Calculations on Co2As in Amm2 with PBEsol+DMFT at 600 K with a fixed double counting, paramagnetic yield a paramagnet's gap by DMFT of 0.0 eV, a mass enhancement by DMFT of 1.86, an electronic heat capacity coefficient γ by DMFT, per formula unit of 20.6 mJ/(mol K²), a largest instantaneous local moment along one axis by DMFT of 1.53 μB and a paramagnet's largest lasting local moment along one axis by DMFT of 0.68 μB.
With DFT (r2SCAN), we obtain for PbSc₂O₂ in #139 a bulk modulus of 75 GPa.